1. zirconium disilicide (ZrSi₂) [#65]: DFT-r2SCAN mean atoms-in-molecules (AIM) charge on Zr 1.46 e, mean atoms-in-molecules (AIM) charge on Si -0.73 e
2. CaLaIr₄ [#216]: DFT-r2SCAN mean atoms-in-molecules (AIM) charge on Ca 1.37 e, mean atoms-in-molecules (AIM) charge on La 1.52 e, mean atoms-in-molecules (AIM) charge on Ir -0.72 e
3. Ag₂AlF₅ [#63]: DFT-r2SCAN mean atoms-in-molecules (AIM) charge on Ag 0.78 e, mean atoms-in-molecules (AIM) charge on Al 2.64 e, mean atoms-in-molecules (AIM) charge on F -0.84 e
4. Ca₃Mg₄Si₄ [#71]: DFT-r2SCAN mean atoms-in-molecules (AIM) charge on Ca 1.35 e, mean atoms-in-molecules (AIM) charge on Mg 1.50 e, mean atoms-in-molecules (AIM) charge on Si -2.51 e
5. SrYAg [#107]: DFT-r2SCAN mean atoms-in-molecules (AIM) charge on Sr 1.13 e, mean atoms-in-molecules (AIM) charge on Y 0.74 e, mean atoms-in-molecules (AIM) charge on Ag -1.87 e
6. Fr₂NpI₆ [#225]: r2SCAN+U mean atoms-in-molecules (AIM) charge on Fr 0.86 e, mean atoms-in-molecules (AIM) charge on Np 1.94 e, mean atoms-in-molecules (AIM) charge on I -0.61 e
7. Ca2MgNi4As3 [P-4m2]: DFT-r2SCAN mean atoms-in-molecules (AIM) charge on Ca 1.39 e, mean atoms-in-molecules (AIM) charge on Mg 1.51 e, mean atoms-in-molecules (AIM) charge on Ni -0.41 e, mean atoms-in-molecules (AIM) charge on As -0.88 e
8. Ba₄RhO₆ [#167]: DFT-r2SCAN mean atoms-in-molecules (AIM) charge on Ba 1.52 e, mean atoms-in-molecules (AIM) charge on Rh 1.45 e, mean atoms-in-molecules (AIM) charge on O -1.25 e
9. Mn₄Cu₂Ga₂N [#123]: DFT-r2SCAN mean atoms-in-molecules (AIM) charge on Mn 0.71 e, mean atoms-in-molecules (AIM) charge on Cu -0.31 e, mean atoms-in-molecules (AIM) charge on Ga -0.27 e, mean atoms-in-molecules (AIM) charge on N -1.67 e
10. TbFe₆Sn₆ [#63]: DFT-r2SCAN mean atoms-in-molecules (AIM) charge on Tb 1.40 e, mean atoms-in-molecules (AIM) charge on Fe 0.01 e, mean atoms-in-molecules (AIM) charge on Sn -0.24 e
11. NbV₈Al₂ [#12]: DFT-r2SCAN mean atoms-in-molecules (AIM) charge on Nb -0.25 e, mean atoms-in-molecules (AIM) charge on V 0.10 e, mean atoms-in-molecules (AIM) charge on Al -0.28 e
12. K4LiReO6 [C2/m]: DFT-r2SCAN mean atoms-in-molecules (AIM) charge on K 0.83 e, mean atoms-in-molecules (AIM) charge on Li 0.91 e, mean atoms-in-molecules (AIM) charge on Re 3.10 e, mean atoms-in-molecules (AIM) charge on O -1.22 e
13. NaLiAg₂I₄ [#82]: r2SCAN+rVV10 mean atoms-in-molecules (AIM) charge on Na 0.85 e, mean atoms-in-molecules (AIM) charge on Li 0.89 e, mean atoms-in-molecules (AIM) charge on Ag 0.34 e, mean atoms-in-molecules (AIM) charge on I -0.61 e
14. PuTiO₅ [#12]: r2SCAN+U mean atoms-in-molecules (AIM) charge on Pu 2.78 e, mean atoms-in-molecules (AIM) charge on Ti 2.41 e, mean atoms-in-molecules (AIM) charge on O -1.04 e
15. Mn₃Au₇ [#12]: DFT-r2SCAN mean atoms-in-molecules (AIM) charge on Mn 1.03 e, mean atoms-in-molecules (AIM) charge on Au -0.44 e
16. natrolite (Na₂Al₂Si₃O₁₀·2H₂O): DFT-r2SCAN mean atoms-in-molecules (AIM) charge on Na 0.90 e, mean atoms-in-molecules (AIM) charge on Al 2.58 e, mean atoms-in-molecules (AIM) charge on H 0.62 e, mean atoms-in-molecules (AIM) charge on Si 3.34 e, mean atoms-in-molecules (AIM) charge on O -1.62 e
17. silver antimony sulfide (AgSbS₂) [#13]: DFT-r2SCAN mean atoms-in-molecules (AIM) charge on Ag 0.49 e, mean atoms-in-molecules (AIM) charge on Sb 1.23 e, mean atoms-in-molecules (AIM) charge on S -0.86 e
18. SrLaC₄ [#12]: DFT-r2SCAN mean atoms-in-molecules (AIM) charge on Sr 1.54 e, mean atoms-in-molecules (AIM) charge on La 1.92 e, mean atoms-in-molecules (AIM) charge on C -0.86 e
19. Zr6Pb2O [P4/mnc]: DFT-r2SCAN mean atoms-in-molecules (AIM) charge on Zr 0.77 e, mean atoms-in-molecules (AIM) charge on Pb -1.55 e, mean atoms-in-molecules (AIM) charge on O -1.52 e
20. Mg₃RuRh₂In₃ [#189]: DFT-r2SCAN mean atoms-in-molecules (AIM) charge on Mg 1.57 e, mean atoms-in-molecules (AIM) charge on Ru -1.20 e, mean atoms-in-molecules (AIM) charge on Rh -1.67 e, mean atoms-in-molecules (AIM) charge on In -0.06 e
21. VFeGe [#46]: DFT-r2SCAN mean atoms-in-molecules (AIM) charge on V 0.99 e, mean atoms-in-molecules (AIM) charge on Fe -0.06 e, mean atoms-in-molecules (AIM) charge on Ge -0.94 e
22. TaNb₃Mn₄ [#123]: DFT-r2SCAN mean atoms-in-molecules (AIM) charge on Ta 0.72 e, mean atoms-in-molecules (AIM) charge on Nb 0.75 e, mean atoms-in-molecules (AIM) charge on Mn -0.74 e
23. Ac2Zr2O7 [Fd-3m]: DFT-r2SCAN mean atoms-in-molecules (AIM) charge on Ac 2.28 e, mean atoms-in-molecules (AIM) charge on Zr 2.69 e, mean atoms-in-molecules (AIM) charge on O -1.42 e
24. Pb6MoO6(BO3)2 [Cmcm]: r2SCAN+rVV10 mean atoms-in-molecules (AIM) charge on Pb 1.38 e, mean atoms-in-molecules (AIM) charge on Mo 2.67 e, mean atoms-in-molecules (AIM) charge on B 2.40 e, mean atoms-in-molecules (AIM) charge on O -1.31 e